Computed values

compound	case	functional	remark	result
CH2CCHCCH adsorbed on the NiSi (010) facet terminated by nickel and silicon (b axis shortest, c axis longest)	-	rev-vdW-DF2	-	closest C(ads)–Si(surf) contact 1.87 angstrom; closest C(ads)–Ni(surf) contact 1.95 angstrom; internal C-H bond length of the adsorbate 1.10 angstrom; longest intra-adsorbate C-C bond length 1.50 angstrom
CF3 adsorbed on bare CoSi2(111), ending in a Si-Co-Si trilayer	coverage 0.91 per nm², intact	vdW-DF2	at best metastable, as a reacted form is lower in r2SCAN+rVV10	shortest bond length between an C atom of the adsorbate and an Si atom of the surface 1.99 angstrom
CH3CH(CH2)O on the Si/Ti-terminated C54 TiSi2(131) surface (a < b < c setting)	-	rev-vdW-DF2	-	closest C(ads)–Si(surf) contact 1.96 angstrom; closest C(ads)–Ti(surf) contact 2.62 angstrom; closest H(ads)–Ti(surf) contact 2.11 angstrom; closest O(ads)–Ti(surf) contact 1.82 angstrom; longest intra-adsorbate C-C bond length 1.54 angstrom; internal C-O bond length of the adsorbate 1.41 angstrom
CH2CHC on (110)-oriented tetragonal MoSi2 with a mixed Mo/Si terminating layer	-	rev-vdW-DF2	-	closest C(ads)–Si(surf) contact 1.88 angstrom; closest C(ads)–Mo(surf) contact 2.31 angstrom; longest intra-adsorbate C-C bond length 1.43 angstrom; maximum C-H bond length within the adsorbate 1.10 angstrom